Simulation summary

Compound & Space group & System & Theory & Remark & Distance between Zn and its nearest neighbor Sb in the +2 charge state [Å] & Distance between Zn and its nearest neighbor Al in the +1 charge state [Å] \\
\hline
AlGaSb2 & P-4m2 & Zn_i defect, atomically ordered alloy & r2SCAN+rVV10 & this charge state isn't settled & 2.66 & 2.64 \\